DFT results

Crystal, Symmetry, Method, E_f [eV/atom], observed
lithium tetrafluoroantimonate(III), P2_1, PBEsol, -2.52, -
CsTlPo4, P4/mmm, r²SCAN+rVV10, -0.38, -
MgCd, Pm-3m, r2SCAN, -0.09, MgCd (Pmma): formation enthalpy = -16.7 kJ/mol (298 K)
Sn2OF2, C2/m, rev-vdW-DF2, -1.99, -